amorphous InGaZnO4 of low density (4.75 g/cm³), O atom (bonded to 1 In, 1 Ga and 1 Zn; 2.90 Å from the defect) at an O vacancy holding one H (charge -1; as H on metal; the missing O was bonded to 2 In and 1 Ga; nearest metals Ga at 1.8 Å, In at 2.2 Å, Zn at 2.7 Å, Ga at 3.0 Å and In at 3.2 Å)
functional: LAK on r²SCAN geometries
remark: such values missed their lab check; a learned potential made the glass; it may ionize in a larger cell; metals trap two of the electrons, and in HSE06 such forms are almost never as stable as charge +1
quadrupole coupling C_Q of ¹⁷O: 4.74 MHz

asymmetric 19° (5 2 -7 -16)/(1 5 -6 -17) grain boundary in hcp Ru
functional: r²SCAN + Landauer transport
remark: this method missed its lab check; may not be converged
specific resistance: 0.516 fΩ m²
mean electron reflection probability (incident from the (5 2 -7 -16) grain): 47.4 %
mean electron reflection probability (incident from the (1 5 -6 -17) grain): 47.8 %
Landauer conductance per area: 0.9228 ×10¹⁵ S/m²

Mo(110) + 3.6 F nm⁻² (terrace), etch step *MoOF3 + *F → MoOF4(g) (the Mo is an adatom, and takes F from the terrace), in-plane supercell area: 1.12 nm2
functional: rev-vdW-DF2//r²SCAN+rVV10
remark: not checked against measurements; other bonds change too
reaction energy (to the separated products): 4.12 eV
reaction energy (to the adsorbed products, before desorption): 0.24 eV
desorption energy of the gaseous product: 3.88 eV
desorption energy of the gaseous product (from its lowest adsorbed form found): 3.67 eV

SnH2Cl + Cl⁺ + 2e⁻ channel in the electron ionization of gas-phase SnH2Cl2
functional: ωB97M-V//ωB97X-D3(BJ)
remark: not checked against measurements
thermochemical threshold energy at 0 K: 16.88 eV